formula; symmetry; system; functional; result
La5Ti3O12; P21/c, No. 14; -; r2SCAN+U; energy of formation -3.5 eV per atom
Au2Ga2SiO4; Cm, No. 8; NM calculation; r2SCAN; "density 7.13 g/cm³; cohesive energy 4.82 eV/atom"
NaCa3Mn8Si8; P4/mmm, No. 123; -; r2SCAN; energy of formation -0.4 eV per atom
Pr3Ru2O8; P4/mmm; -; r2SCAN; bulk modulus 139 GPa
CaSc2Si2; Cmmm, No. 65; -; r2SCAN; volume 23 Å³ per atom
InGe14As; F-43m, No. 216; -; r2SCAN; calculated band gap 0.0 eV
(111) fluorite-type AuGa2 surface; -; -; r2SCAN; surface energy 0.8 J/m²
NbWCo2; R3m, No. 160; -; r2SCAN; energy of formation 0.0 eV per atom
Au2ZrOSe4; P63/mmc, No. 194; -; r2SCAN+rVV10; volume 19 Å³ per atom
Cu3FeGaRh3O9; P3m1, No. 156; -; r2SCAN+U; energy of formation -1.2 eV per atom
BeScON; Pca21; -; r2SCAN; "density 3.70 g/cm³; energy above competing phases 104 meV/atom; cohesive energy 6.34 eV/atom"
YTl2O; P4/nmm; -; r2SCAN; net moment 0.0 μB per atom